Computed values

1. C₆H₄AgN₃O₃ (space group P1̄, #2): r2SCAN+rVV10 nearest neighbours (N–H) 1.01 Å, nearest neighbours (C–H) 1.08 Å, nearest neighbours (C–O) 1.24 Å, nearest neighbours (C–N) 1.33 Å, nearest neighbours (Ag–O) 2.22 Å
2. BaYS2F (space group P4/mmm): r2SCAN+rVV10 shifted to the HSE06 gap onset of direct absorption at 1 per μm 3.23 eV, computed onset above band gap 0.37 eV, onset of direct absorption at 10 per μm 3.94 eV, direct absorption at 589 nm 0.00 per μm, efficiency of an ideal solar cell 0.5 μm thick by direct absorption 2.2 %